Simulation summary

At the r2SCAN level, Ni<sub>9</sub>Sb<sub>2</sub>As in No. 123 shows a n(Ni 3d) per atom summed over filled states of 8.9, a DOS-weighted average of E − E<sub>F</sub> over occupied Ni 3d states of -2.08 eV, a n(Sb 5s) per atom summed over filled states of 1.6, a DOS-weighted average of E − E<sub>F</sub> over occupied Sb 5s states of -11.15 eV, a n(Sb 5p) per atom summed over filled states of 3.5 and a DOS-weighted average of E − E<sub>F</sub> over occupied Sb 5p states of -5.54 eV. According to r2SCAN, Ba2MgIr4Ge4 in Cmcm has a n(Ba 5p) per atom summed over filled states of 6.0, a DOS-weighted average of E − E<sub>F</sub> over occupied Ba 5p states of -13.37 eV, a n(Ir 5d) per atom summed over filled states of 8.2, a DOS-weighted average of E − E<sub>F</sub> over occupied Ir 5d states of -2.76 eV, a n(Ge 4s) per atom summed over filled states of 1.5 and a DOS-weighted average of E − E<sub>F</sub> over occupied Ge 4s states of -8.93 eV. At the r2SCAN level, SrRhAsF in No. 129 shows a n(Rh 4d) per atom summed over filled states of 8.2, a DOS-weighted average of E − E<sub>F</sub> over occupied Rh 4d states of -3.32 eV, a n(As 4s) per atom summed over filled states of 1.7, a DOS-weighted average of E − E<sub>F</sub> over occupied As 4s states of -12.14 eV, a n(As 4p) per atom summed over filled states of 3.8 and a DOS-weighted average of E − E<sub>F</sub> over occupied As 4p states of -4.22 eV. According to r2SCAN, YPd<sub>4</sub>Au in No. 216 has a n(Y 4d) per atom summed over filled states of 1.9, a DOS-weighted average of E − E<sub>F</sub> over occupied Y 4d states of -2.47 eV, a n(Pd 4d) per atom summed over filled states of 9.3, a DOS-weighted average of E − E<sub>F</sub> over occupied Pd 4d states of -2.68 eV, a n(Au 5d) per atom summed over filled states of 9.7 and a DOS-weighted average of E − E<sub>F</sub> over occupied Au 5d states of -3.76 eV. According to r2SCAN, Mg2Rh5SnB2 in P4/mbm has a n(B 2p) per atom summed over filled states of 2.5 and a DOS-weighted average of E − E<sub>F</sub> over occupied B 2p states of -4.69 eV. At the r2SCAN level, Mg<sub>2</sub>AgAl<sub>3</sub> in No. 194 shows a n(Ag 4d) per atom summed over filled states of 9.7, a DOS-weighted average of E − E<sub>F</sub> over occupied Ag 4d states of -6.30 eV, a n(Al 3p) per atom summed over filled states of 2.8 and a DOS-weighted average of E − E<sub>F</sub> over occupied Al 3p states of -3.83 eV. According to r2SCAN+rVV10, AgBiNpS<sub>4</sub> in No. 74 has a n(Np 5f) per atom summed over filled states of 3.9, a normalized first moment of the occupied Np 5f projected density of states about the VBM of -1.11 eV, a n(S 3p) per atom summed over filled states of 4.6 and a normalized first moment of the occupied S 3p projected density of states about the VBM of -2.76 eV. According to r2SCAN, Tl<sub>2</sub>SrP<sub>2</sub>O<sub>6</sub> in No. 12 has a n(Tl 6s) per atom summed over filled states of 1.9, a normalized first moment of the occupied Tl 6s projected density of states about the VBM of -3.10 eV, a n(Tl 6p) per atom summed over filled states of 0.5, a normalized first moment of the occupied Tl 6p projected density of states about the VBM of -2.96 eV, a n(P 3p) per atom summed over filled states of 1.5 and a normalized first moment of the occupied P 3p projected density of states about the VBM of -5.27 eV. At the r2SCAN level, Ti<sub>5</sub>Rh<sub>6</sub>Au in No. 71 shows a n(Ti 3d) per atom summed over filled states of 2.7, a DOS-weighted average of E − E<sub>F</sub> over occupied Ti 3d states of -2.81 eV, a n(Rh 4d) per atom summed over filled states of 8.3, a DOS-weighted average of E − E<sub>F</sub> over occupied Rh 4d states of -3.29 eV, a n(Au 5d) per atom summed over filled states of 9.6 and a DOS-weighted average of E − E<sub>F</sub> over occupied Au 5d states of -5.34 eV. According to r2SCAN+rVV10, NiC6N2H4Br2 in Pmc21 has a n(Ni 3d) per atom summed over filled states of 8.4, a normalized first moment of the occupied Ni 3d projected density of states about the VBM of -2.05 eV, a n(C 2p) per atom summed over filled states of 2.5, a normalized first moment of the occupied C 2p projected density of states about the VBM of -5.69 eV, a n(N 2p) per atom summed over filled states of 3.4 and a normalized first moment of the occupied N 2p projected density of states about the VBM of -5.25 eV. At the r2SCAN level, SrNi<sub>2</sub>Al<sub>3</sub> in No. 63 shows a n(Ni 3d) per atom summed over filled states of 8.9, a DOS-weighted average of E − E<sub>F</sub> over occupied Ni 3d states of -2.14 eV, a n(Al 3p) per atom summed over filled states of 2.5 and a DOS-weighted average of E − E<sub>F</sub> over occupied Al 3p states of -2.97 eV. At the r2SCAN level, CaBi<sub>2</sub>O<sub>5</sub> in No. 61 shows a n(Bi 6s) per atom summed over filled states of 1.4, a normalized first moment of the occupied Bi 6s projected density of states about the VBM of -8.63 eV, a n(Bi 6p) per atom summed over filled states of 1.3, a normalized first moment of the occupied Bi 6p projected density of states about the VBM of -3.63 eV, a n(O 2p) per atom summed over filled states of 5.0 and a normalized first moment of the occupied O 2p projected density of states about the VBM of -2.17 eV.